{"compound": "bare AlN(10-10)", "system": "band of the C-H stretch of CH3 bonded to N (the 6th highest in wavenumber of 6 such; one mode per cell) at the reacting site after the step Hf(NMe2)4 → Hf(NMe2)3* + NMe2*, 0.9 nm² cell", "method": "r²SCAN+rVV10", "remark": "not checked against measurements; the product may have lower forms", "infrared intensity (per cell, field normal to the surface) [km/mol]": 39}
{"compound": "cubic Y2O3", "space_group": "Ia-3", "system": "F_O-N_O complex, charge -1, spin 1/2, about C1 symmetry, nucleus: Y with 6 O at 2.24 to 2.38 Å, 3.82 Å from the atom with the most spin", "method": "r²SCAN on HSE06 geometries", "remark": "hardly checked against measurements for such a metal; this charge is never the stable one; the orbital term is left out, and may be large; the isotropic part lacks core polarization", "isotropic ⁸⁹Y hyperfine coupling a [MHz]": -22.0, "axial ⁸⁹Y hyperfine coupling b (A∥ = a + 2b) [MHz]": -3.01}
{"compound": "transition state of the gas-phase protolysis Pt(CH3)2CpCl + HCl → Pt(CH3)CpCl2 + CH4", "system": "step 1 of 2 on the singlet surface", "method": "ωB97X-D3(BJ)", "magnitude of the imaginary frequency [cm-1]": 475, "Pt-H distance (additional bond between the two reactants) [Å]": 1.96, "Pt-H Mayer bond order (additional bond between the two reactants)": 0.16, "total Hirshfeld charge on the first reactant's atoms [e]": 0.47}
{"compound": "atomic H adsorbed on Ru(0001) precovered with 1.9 cod per nm²", "system": "1.59 nm² cell, cod: 1,5-cyclooctadiene", "method": "RPBE//rev-vdW-DF2", "remark": "the same calculation in rev-vdW-DF2 missed its lab check on clean surfaces; the clean surface's cell may differ in width", "change in adsorption energy from the clean surface (positive if weaker) [eV]": 0.10}
{"compound": "the transition state of the gas-phase protolysis WBr4I + HI → WBr3I2 + HBr", "system": "doublet path", "method": "ωB97X-D3(BJ)", "W-Br distance (breaking bond) [Å]": 2.65, "W-Br Mayer bond order (breaking bond)": 0.65, "H-I distance (breaking bond) [Å]": 1.85, "H-I Mayer bond order (breaking bond)": 0.52, "W-I distance (forming bond) [Å]": 2.85, "W-I Mayer bond order (forming bond)": 0.65}
{"compound": "bare RuAl(110)", "system": "ordered monolayer of the thiol C11H22S (R-SH → RS* + ½ H2, R = undec-10-enyl)", "method": "BEEF-vdW on rev-vdW-DF2 geometries", "remark": "not checked against measurements; r2SCAN+rVV10's magnetism here may be an artefact; a small difference, which magnifies errors", "reaction energy per added molecule (on going from 3.19 to 3.99 per nm², negative if favourable) [eV]": -3.0, "reaction energy per added molecule (on going from 3.99 to 5.32 per nm², negative if favourable) [eV]": -1.3}
{"compound": "tetragonal TiSrO3", "space_group": "I4/mcm", "system": "Mg_Ti-H_i complex, charge 0, spin 1/2, about C1 symmetry, nucleus: O with 1 Ti at 2.02 Å, 1 Mg at 2.05 Å and 3 Sr at 2.77 to 2.81 Å, with the most spin", "method": "r²SCAN on HSE06 geometries", "remark": "this charge is never the stable one; some of the distortion may be the host's own; in a test radical the isotropic part was over 25% off the all-electron value", "isotropic ¹⁷O hyperfine coupling a [MHz]": -68.5, "axial ¹⁷O hyperfine coupling b (A∥ = a + 2b) [MHz]": -90.5}
{"compound": "IrO2 (iridium oxide)", "space_group": "P4_2/mnm", "system": "V_O–P complex, P with 3 Ir and 1 O neighbors", "method": "DFT-r2SCAN", "shortest P-Ir distance [Å]": 2.07, "shortest P-O distance [Å]": 2.52, "distance of P from the nearest ideal O site (a vacated one) [Å]": 0.07}
{"compound": "In-Zn-O in the amorphous phase (In:Zn at. ratio 1:3)", "system": "O atom (bonded to 1 In and 3 Zn; 3.64 Å from the defect) at an O vacancy (charge +2; the missing O was bonded to 1 In and 3 Zn; nearest metals Zn at 2.2 Å, Zn at 2.4 Å, Zn at 2.4 Å, In at 2.6 Å and Zn at 3.1 Å)", "method": "DFT-r2SCAN", "remark": "such values missed their lab check; a learned potential made the glass", "quadrupole coupling C_Q of ¹⁷O [MHz]": -3.59, "field-gradient asymmetry η": 0.86}
{"compound": "amorphous InGaZnO_x (In/Ga/Zn molar ratio 2/3/1)", "system": "O atom (bonded to 1 In and 2 Ga; to 2 Ga without the defect; 2.55 Å from the defect) at interstitial H (charge -1; as H on metal; nearest metals Ga at 1.7 Å, Zn at 1.7 Å, Ga at 2.5 Å, In at 3.5 Å and In at 3.6 Å)", "method": "DFT-r2SCAN", "remark": "not checked against measurements; a learned potential made the glass; usually not the lowest form at this charge; includes a lasting rearrangement of the glass; without the cell's charged background, about 0.2 eV higher per unit of positive charge; with the core hole its sign may differ", "initial-state O 1s binding-energy shift (relative to its element's mean in the defect-free film) [eV]": -0.22, "initial-state O 1s binding-energy shift (relative to the same atom without the defect) [eV]": -0.27}
{"compound": "Cu-Al compound Cu2Al3", "space_group": "P-3m1", "system": "Cl at a vacancy of Cu near Cu on Al's site, one Al(2d) atom replaced", "method": "RPBE + defect scattering theory", "remark": "not checked against measurements", "residual resistivity in the dilute limit (averaged over directions) [μΩ cm per at.%]": 25.7}
{"compound": "O transport along the Σ11 (113)/[1-10] symmetric tilt grain boundary in face-centred cubic Al", "method": "DFT-PBEsol", "remark": "the same calculation in r2SCAN missed its lab check", "energy of the substitutional O above the most stable state of O there [eV]": 0.68, "energy of the interstitial O above the most stable state of O there [eV]": 0.00}
{"compound": "a-SiOCN (11 at.% H, Si40O40N18C10H14 supercell)", "system": "reaction Si-N + CH3OH → Si-OCH3 + H-N of one molecule with one Si-N bond, single bond of length 1.74 Å chosen for a low saddle-point energy, nearest neighbours 1 O and 3 N for the attacked Si and 3 Si for the leaving N, angles to the bond at the latter 110° and 115°", "method": "transition-state theory on r²SCAN+rVV10", "remark": "not checked against measurements; the glass is a bond-switching model; the attacked bond doesn't fully break; no tunnelling or back reaction", "log10 of the prefactor in s⁻¹ (including the zero-point term, 900 °C)": 12.4}
{"compound": "zinc-blende GaAs", "space_group": "F-43m", "system": "O on As's site next to Si on As's site, charge -1, spin 1/2, about C1 symmetry, nucleus: Ga with 4 As at 2.44 to 2.46 Å, 4.03 Å from the atom with the most spin", "method": "r²SCAN on HSE06 geometries", "remark": "this charge is never the stable one; the isotropic part lacks core polarization; in a test radical the isotropic part was over 25% off the all-electron value", "isotropic ⁶⁹Ga hyperfine coupling a [MHz]": 143, "axial ⁶⁹Ga hyperfine coupling b (A∥ = a + 2b) [MHz]": 6.06}
{"compound": "fluorinated MgO(111), with 13.1 F per nm²", "system": "reaction Mg(CH3)2* → Mg vacancy + Mg(CH3)2(g) at a top Mg atom (originally bonded to 3 O and 3 F), 1.22 nm² cell", "method": "r²SCAN+rVV10", "remark": "not checked against measurements", "desorption energy of the etch product [eV]": 4.92}
{"compound": "HfZrO4", "space_group": "Pc", "system": "La on Zr's site next to a vacancy of O, polar orthorhombic phase, Hf and Zr in alternate (001) planes, charge -1, on the O site with 2 Zr at 2.04 to 2.16 Å and 1 Hf at 2.13 Å", "method": "DFT-r2SCAN", "remark": "such values missed their lab check, which had only other elements; the frozen core may make Hf's shifts 10 to 20% too large", "initial-state Hf 4f binding-energy shift from the perfect crystal (one atom 2.8 Å from the defect's centre) [eV]": -0.47, "initial-state Hf 4f binding-energy shift from the perfect crystal (one atom 3.4 Å from the defect's centre) [eV]": -0.27}